Within HISS, the (110) surface of La3Ni3Ge2 (Cmcm) (7.8 Å film) is found to have a calculated electronic band gap of 0.00 eV. RbSnCl₂I (#2) was studied in DFT (PBEsol), where its calculated electronic band gap equals 1.71 eV. Sn4Sb3AsS2Te8 (Cm) was studied in rev-vdW-DF2 (remark: doubtful: the gap is so narrow that the bands may be crossed or inverted), where its calculated electronic band gap equals 0.14 eV. Within HSE06 hybrid DFT, a thin film exposing the (100) face of KNa₂VSe₄ (~11 Å thick, indexed on the ordered crystal's axes) is found to have a calculated electronic band gap of 1.90 eV.